First-principles data

r²SCAN run on C_O + H near the interface of amorphous Al2O3 on amorphous In3GaZn2O8, in the amorphous Al2O3, 0.3 Å away from interface 1 (remark: one site in one model; one charge is only metastable; includes a wider rearrangement of the stack; its depth differs with its charge; the same calculation in HSE06 missed its lab check) finished: transition level above valence band of amorphous In3GaZn2O8 (+3/+2) = 3.13 eV, transition level above valence band of amorphous In3GaZn2O8 (+1/0) = 2.40 eV
r²SCAN run on Si substituting for Hf near the a-HfO2/a-In3GaZn2O8 interface, z = 0.2 Å into a-In3GaZn2O8 (z = 0 at interface 1), bonding neighbors: 6 O (remark: one site in one model; one charge is only metastable; the glass itself may hold the carrier; includes a wider rearrangement of the stack; the same calculation in HSE06 missed its lab check) finished: transition level above valence band of amorphous In3GaZn2O8 (+1/0) = -0.40 eV